Computed values

MgRh2 (Fd-3m) by MACE-MPA-0 (machine-learned potential) => polycrystalline shear modulus in the Voigt-Reuss-Hill approximation 50.23 GPa, polycrystalline Young's modulus (Hill) 133.8 GPa, second-order elastic constant C11 180.4 GPa, second-order elastic constant C12 108.8 GPa, second-order elastic constant C44 63.03 GPa, VRH Poisson's ratio 0.332
Zn5Hg2Te7 (Cm, no. 8) by MACE-MPA-0+D3(BJ) (machine-learned potential) => polycrystalline shear modulus in the Voigt-Reuss-Hill approximation 17.44 GPa, polycrystalline Young's modulus (Hill) 46.73 GPa, VRH Poisson's ratio 0.340
Ga2MoTa2 (P4/mbm, no. 127) by PET-OMAD-S (machine-learned potential) => polycrystalline shear modulus in the Voigt-Reuss-Hill approximation 102.2 GPa, polycrystalline Young's modulus (Hill) 261.2 GPa, second-order elastic constant C11 292.9 GPa, second-order elastic constant C12 179.3 GPa, second-order elastic constant C13 132.6 GPa, second-order elastic constant C33 291.2 GPa
ZrHgS2 (R-3m) by PBEsol (remark: doubtful: it relaxed to a cell whose proportions differ from the given one's by over 8%) => polycrystalline shear modulus in the Voigt-Reuss-Hill approximation 16.11 GPa, polycrystalline Young's modulus (Hill) 39.72 GPa, second-order elastic constant C11 94.58 GPa, second-order elastic constant C12 17.91 GPa, second-order elastic constant C13 2.71 GPa, second-order elastic constant C33 28.51 GPa
NbAlO4 (P2/c, no. 13) by PBEsol => polycrystalline shear modulus in the Voigt-Reuss-Hill approximation 90.66 GPa, polycrystalline Young's modulus (Hill) 237.7 GPa, VRH Poisson's ratio 0.311, polycrystalline P-wave velocity 8.063 km/s, speed of sound (shear waves, polycrystal) 4.224 km/s
PbSn3Cu2 (Pn-3m, no. 224) by PET-OMat-S (machine-learned potential) => polycrystalline shear modulus in the Voigt-Reuss-Hill approximation 15.44 GPa, polycrystalline Young's modulus (Hill) 42.59 GPa, frequency of the highest optical mode at Γ in the computed cell 140.1 cm⁻¹, ΔE_mix vs. Fm-3m CuSn2 and Fm-3m CuPb2 6.536 meV per atom, VRH Poisson's ratio 0.379, polycrystalline P-wave velocity 3.126 km/s
Mg2Ge2PAs3 (C2, no. 5) by HSE06 => polycrystalline shear modulus in the Voigt-Reuss-Hill approximation 31.34 GPa, polycrystalline Young's modulus (Hill) 80.74 GPa, VRH Poisson's ratio 0.288, polycrystalline P-wave velocity 5.193 km/s, speed of sound (shear waves, polycrystal) 2.833 km/s, θD from the mean sound velocity 326.6 K
CuAgCs2BrCl5 (Fmm2, no. 42) by SevenNet-l3i5 (machine-learned potential) => polycrystalline shear modulus in the Voigt-Reuss-Hill approximation 6.68 GPa, polycrystalline Young's modulus (Hill) 17.27 GPa, frequency of the highest optical mode at Γ in the computed cell 317.1 cm⁻¹, ΔE_mix vs. I4/mmm Cs2AgCuBr6 and I4/mmm Cs2AgCuCl6 -1.525 meV per atom, VRH Poisson's ratio 0.294, polycrystalline P-wave velocity 2.452 km/s
In3P2As (Pm, no. 6) by GFN1-xTB (tight binding) => polycrystalline shear modulus in the Voigt-Reuss-Hill approximation 18.97 GPa, polycrystalline Young's modulus (Hill) 51.69 GPa, VRH Poisson's ratio 0.362, HV (empirical estimate) 2.864 GPa
Zn3YN3 (P63/mmc, no. 194) by PBEsol => polycrystalline shear modulus in the Voigt-Reuss-Hill approximation 87.64 GPa, polycrystalline Young's modulus (Hill) 221.6 GPa, second-order elastic constant C11 297.6 GPa, second-order elastic constant C12 113.0 GPa
HfFe4Ge6 (I-42m) by PBEsol => polycrystalline shear modulus in the Voigt-Reuss-Hill approximation 100.7 GPa, polycrystalline Young's modulus (Hill) 252.1 GPa, second-order elastic constant C11 323.0 GPa, second-order elastic constant C12 74.56 GPa, second-order elastic constant C13 107.0 GPa
ZnVSrF6 (P312, no. 149) by PET-OMat-S (machine-learned potential) => polycrystalline shear modulus in the Voigt-Reuss-Hill approximation 25.18 GPa, polycrystalline Young's modulus (Hill) 66.90 GPa, second-order elastic constant C11 103.1 GPa, second-order elastic constant C12 56.06 GPa, second-order elastic constant C13 51.68 GPa, second-order elastic constant C33 72.83 GPa
GaBSi4P2 (I-4, no. 82) by PBEsol => polycrystalline shear modulus in the Voigt-Reuss-Hill approximation 71.63 GPa, polycrystalline Young's modulus (Hill) 173.7 GPa, frequency of the highest optical mode at Γ in the computed cell 677.0 cm⁻¹, ΔE_mix vs. I-42d BSi2P and I-42d GaSi2P 55.73 meV per atom, VRH Poisson's ratio 0.212, HV (empirical estimate) 10.82 GPa
Hg2Zn3Se2STe2 (Cm) by Stillinger-Weber (force field) => polycrystalline shear modulus in the Voigt-Reuss-Hill approximation 24.75 GPa, polycrystalline Young's modulus (Hill) 65.96 GPa, frequency of the highest optical mode at Γ in the computed cell 415.8 cm⁻¹, ΔE_mix vs. Cm Hg2Zn3Se3Te2 and Cm Hg2Zn3S3Te2 0.648 meV per atom, VRH Poisson's ratio 0.332, polycrystalline P-wave velocity 3.871 km/s
FeCo4PtNi6 (Immm) by EAM (force field) => polycrystalline shear modulus in the Voigt-Reuss-Hill approximation 67.57 GPa, polycrystalline Young's modulus (Hill) 180.4 GPa, frequency of the highest optical mode at Γ in the computed cell 310.6 cm⁻¹, ΔE_mix vs. Immm FePt5Ni6 and Immm FeCo5Ni6 -13.56 meV per atom, VRH Poisson's ratio 0.335, polycrystalline P-wave velocity 5.116 km/s
CaSrBa2Li4P4 (C2/m, no. 12) by PBEsol => polycrystalline shear modulus in the Voigt-Reuss-Hill approximation 33.33 GPa, polycrystalline Young's modulus (Hill) 80.48 GPa, ΔE_mix vs. P-3m1 Li2BaCaP2 and P-3m1 Li2BaSrP2 7.625 meV per atom, VRH Poisson's ratio 0.207, polycrystalline P-wave velocity 5.115 km/s, speed of sound (shear waves, polycrystal) 3.109 km/s
PbCoGdSi2 (Fmm2, no. 42) by PET-OMat-S (machine-learned potential) => polycrystalline shear modulus in the Voigt-Reuss-Hill approximation 30.30 GPa, polycrystalline Young's modulus (Hill) 81.86 GPa, ΔE_mix vs. I4mm GdCoSi3 and I4mm GdCoPb3 178.3 meV per atom, VRH Poisson's ratio 0.351, polycrystalline P-wave velocity 3.987 km/s, speed of sound (shear waves, polycrystal) 1.910 km/s
BiAuRb2 (Cmcm, no. 63) by PBEsol => polycrystalline shear modulus in the Voigt-Reuss-Hill approximation 5.93 GPa, polycrystalline Young's modulus (Hill) 15.67 GPa, VRH Poisson's ratio 0.321
CdPbP2 (I-42d) by PET-MAD-S 1.6+D3(BJ) (machine-learned potential) => polycrystalline shear modulus in the Voigt-Reuss-Hill approximation 22.42 GPa, polycrystalline Young's modulus (Hill) 59.71 GPa, second-order elastic constant C11 76.29 GPa, second-order elastic constant C12 50.31 GPa, second-order elastic constant C13 50.27 GPa, second-order elastic constant C33 77.06 GPa
Ag4Ti (I4/m, no. 87) by EAM (force field) => polycrystalline shear modulus in the Voigt-Reuss-Hill approximation 31.04 GPa, polycrystalline Young's modulus (Hill) 84.72 GPa, second-order elastic constant C11 137.2 GPa, second-order elastic constant C12 81.48 GPa, second-order elastic constant C13 94.55 GPa, second-order elastic constant C33 124.9 GPa
NiSrBaF6 (P3m1, no. 156) by r2SCAN => polycrystalline shear modulus in the Voigt-Reuss-Hill approximation 36.17 GPa, polycrystalline Young's modulus (Hill) 95.03 GPa, highest spin magnetic moment among all atomic sites 1.742 μ_B, VRH Poisson's ratio 0.314, polycrystalline P-wave velocity 4.950 km/s, speed of sound (shear waves, polycrystal) 2.579 km/s
ZnCo2Si (Fm-3m, no. 225) by MACE-MPA-0 (machine-learned potential) => polycrystalline shear modulus in the Voigt-Reuss-Hill approximation 79.68 GPa, polycrystalline Young's modulus (Hill) 212.2 GPa, second-order elastic constant C11 280.6 GPa, second-order elastic constant C12 173.8 GPa, second-order elastic constant C44 104.2 GPa, VRH Poisson's ratio 0.331
Ta5Mo (Cmmm) by EAM (force field) => polycrystalline shear modulus in the Voigt-Reuss-Hill approximation 73.86 GPa, polycrystalline Young's modulus (Hill) 197.5 GPa, VRH Poisson's ratio 0.337, polycrystalline P-wave velocity 4.366 km/s, speed of sound (shear waves, polycrystal) 2.164 km/s, θD from the mean sound velocity 278.2 K
Sc4CuAu3Ga4 (Pm) by PET-MAD-S 1.6 (machine-learned potential) => polycrystalline shear modulus in the Voigt-Reuss-Hill approximation 38.99 GPa, polycrystalline Young's modulus (Hill) 103.0 GPa, frequency of the highest optical mode at Γ in the computed cell 250.1 cm⁻¹, ΔE_mix vs. Pnma ScCuGa and Pnma ScAuGa 3.08 meV per atom, VRH Poisson's ratio 0.320, polycrystalline P-wave velocity 4.129 km/s
ZnCd3Te2Se2 (C2, no. 5) by PBEsol => polycrystalline shear modulus in the Voigt-Reuss-Hill approximation 17.28 GPa, polycrystalline Young's modulus (Hill) 46.44 GPa, frequency of the highest optical mode at Γ in the computed cell 205.2 cm⁻¹, ΔE_mix vs. I-42m Cd3ZnTe4 and I-42m Cd3ZnSe4 7.770 meV per atom, VRH Poisson's ratio 0.344, polycrystalline P-wave velocity 3.540 km/s
SnCu4GeTe6 (Cm, no. 8) by PET-MAD-S 1.6 (machine-learned potential) => polycrystalline shear modulus in the Voigt-Reuss-Hill approximation 20.84 GPa, polycrystalline Young's modulus (Hill) 55.06 GPa, frequency of the highest optical mode at Γ in the computed cell 207.5 cm⁻¹, ΔE_mix vs. Cm Cu2SnTe3 and Cm Cu2GeTe3 2.675 meV per atom, VRH Poisson's ratio 0.321, polycrystalline P-wave velocity 3.624 km/s
Pd4As (P-421c, no. 114) by PET-OMat-S (machine-learned potential) => polycrystalline shear modulus in the Voigt-Reuss-Hill approximation 34.92 GPa, polycrystalline Young's modulus (Hill) 96.93 GPa, second-order elastic constant C11 198.6 GPa, second-order elastic constant C12 115.2 GPa, second-order elastic constant C13 122.2 GPa, second-order elastic constant C33 180.6 GPa
VPt8 (I4/mmm) by PET-OMat-S (machine-learned potential) => polycrystalline shear modulus in the Voigt-Reuss-Hill approximation 71.53 GPa, polycrystalline Young's modulus (Hill) 195.3 GPa, second-order elastic constant C11 340.4 GPa, second-order elastic constant C12 164.4 GPa, second-order elastic constant C13 214.4 GPa, second-order elastic constant C33 300.6 GPa
Ge9C (R3m, no. 160) by PET-OMAD-S (machine-learned potential) => polycrystalline shear modulus in the Voigt-Reuss-Hill approximation 40.77 GPa, polycrystalline Young's modulus (Hill) 103.1 GPa, second-order elastic constant C11 127.0 GPa, second-order elastic constant C12 45.76 GPa, second-order elastic constant C13 40.04 GPa, second-order elastic constant C33 152.4 GPa
Al3Rh2Mn (P4/mmm, no. 123) by r2SCAN (remark: doubtful) => polycrystalline shear modulus in the Voigt-Reuss-Hill approximation 98.46 GPa, polycrystalline Young's modulus (Hill) 243.3 GPa, second-order elastic constant C11 299.0 GPa, second-order elastic constant C12 69.52 GPa, second-order elastic constant C13 115.2 GPa, second-order elastic constant C33 193.2 GPa
IrNbTaTi (F-43m, no. 216) by SevenNet-0 (machine-learned potential) => polycrystalline shear modulus in the Voigt-Reuss-Hill approximation 23.90 GPa, polycrystalline Young's modulus (Hill) 69.38 GPa, second-order elastic constant C11 257.7 GPa, second-order elastic constant C12 227.7 GPa, second-order elastic constant C44 32.63 GPa, VRH Poisson's ratio 0.451
Co3Fe2Pt4Mn (P2/m, no. 10) by PET-OMat-S (machine-learned potential) => polycrystalline shear modulus in the Voigt-Reuss-Hill approximation 73.55 GPa, polycrystalline Young's modulus (Hill) 186.7 GPa, frequency of the highest optical mode at Γ in the computed cell 249.9 cm⁻¹, ΔE_mix vs. P4/m MnPt4Co5 and P4/m MnPt4Fe5 1.871 meV per atom, VRH Poisson's ratio 0.269, polycrystalline P-wave velocity 4.089 km/s